DFT results

r2SCAN+rVV10 gives C12H13O9Rb [P-1] a band gap pressure coefficient of -73.2 meV/GPa, a computed bandgap volume deformation potential αV of 1.51 eV, a computed dE_g^dir/d ln V of 1.38 eV and a K of 20.7 GPa. r2SCAN gives K3NpV2S6 [C2/m, no. 12] an electron occupation of the 3p subshell per potassium atom of 6.0, a potassium 3p band centre (filled states only, Fermi level at zero) of -14.49 eV, an electron occupation of the 6d subshell per neptunium atom of 2.3, an electron occupation of the 5f subshell per neptunium atom of 4.0, a neptunium 5f band centre (filled states only, Fermi level at zero) of -1.11 eV and an electron occupation of the 3d subshell per vanadium atom of 3.6. r2SCAN+rVV10 shifted to the HSE06 gap predicts that Tl2CeCl6 [P21/c, no. 14] has a n∞ of 1.98, a high-frequency relative permittivity of 3.91, a n(589 nm) of 2.07, a birefringence Δn at long wavelengths of 0.008, a double refraction for 589 nm light of 0.010 and a threshold energy for direct absorption of 1 per micrometer of 2.80 eV. r2SCAN predicts that Cu6ScO8Cl [Fm-3m, no. 225] has a CIELAB lightness L* of 59, an a* of 0.00, a CIELAB b* of 2 and a C* value in CIELAB color space of 2. r2SCAN+rVV10 predicts that Tl2CuSbS4 [I-4] has a formation energy from the elements of -0.32 eV/atom. r2SCAN gives Li4Ca(BO3)2 [Pnnm, no. 58] a ratio of bulk modulus to shear modulus of 2.25, a longitudinal speed of sound of 7.58 km/s, a transverse speed of sound of 4.01 km/s, an average sound velocity of 4.48 km/s, a Debye temperature θD of 622 K and a lower limit of lattice thermal conductivity of 1.9 W/mK. r2SCAN+rVV10 shifted to the HSE06 gap predicts that C6H8BrNO [P21/c] has a threshold energy for direct absorption of 1 per micrometer of 4.96 eV, a computed absorption onset energy minus bandgap of 0.20 eV, a threshold energy for direct absorption of 10 per micrometer of 5.01 eV, a direct absorption coefficient at 589 nm of 0.00 per μm and a η_max of an ideal 0.5 μm thick solar cell (direct transitions only) of 0.0 %. r2SCAN gives Ti9SnO20 [C2/m] an electron occupation of the 3d subshell per titanium atom of 1.9, a barycentre of the filled part of the Ti 3d band referenced to the valence band edge Ev of -3.67 eV, an electron occupation of the 5s subshell per tin atom of 0.6, a barycentre of the filled part of the Sn 5s band referenced to the valence band edge Ev of -6.89 eV, an electron occupation of the 5p subshell per tin atom of 0.8 and a barycentre of the filled part of the Sn 5p band referenced to the valence band edge Ev of -4.50 eV.